With mBEEF, we obtain for Hf substituting for La (19-fold site) in La2Ti2SiO9 [C2/m] (1 in 4) (remark: doubtful) a net spin magnetic moment per cell of 0.500 Bohr magnetons and a maximum local spin moment of 0.338 Bohr magnetons.
With PBEsol, we obtain for the B_i (q = 0) defect in V8Zn [I4/mmm] (27-atom cell) a near-Fermi-level density of states (DOS, window half-width ≈ 0.4 eV) of 1.159 states/eV per atom.
Calculations on NbWS3Te [Pmm2] with HSEsol+SOC yield a near-Fermi-level density of states (DOS, window half-width ≈ 0.4 eV) of 0.273 states/eV per atom.
Calculations on an isolated sheet of MnS2 with PBEsol yield an electron work function of 5.69 eV.
With HSE06, we obtain for the (001) surface of MgY6Ru5 [Immm] (7.2 Å film) a near-Fermi-level density of states (DOS, window half-width ≈ 0.2 eV) of 0.563 states/eV per atom.
With PBEsol, we obtain for the V_Al (q = 0) defect (next to 10 Al and 2 Ge) in Al8Ge [I4/mmm] (27-atom cell, Ge-rich) (remark: doubtful) a formation enthalpy of 0.59 eV.
With AM05, we obtain for a neutral Se interstitial in Cd3Hg3SeTe5 [P3m1] (36-atom cell, from the pure elements) (remark: doubtful: it includes the strain energy of another functional's geometry) a formation enthalpy of 1.03 eV.
With LDA, we obtain for the (010) surface plane of Ba2AlSiP [P21/m] (17.3 Å film) a calculated energy band gap of 0.19 eV.
With HSE03, we obtain for the (010) surface plane of Li2PbGeS3Se [Cm] (18.4 Å film) an ionization energy of 5.54 eV.
With HSE06, we obtain for the (001) surface of Mg2C3 [Pnnm] (5.6 Å film) a surface energy γ of 1.10 J m-2.
Calculations on N substituting for O (site 1 of 3) in Sr3V2O5H2 [Immm] (20% N) with HSE06 (remark: not the ground state) yield a net spin magnetic moment per cell of 3 Bohr magnetons and a maximum local spin moment of 1.250 Bohr magnetons.
With PBEsol+SOC, we obtain for CeAgPb [P63mc] a total magnetic moment per atom of 0.32 μB per atom.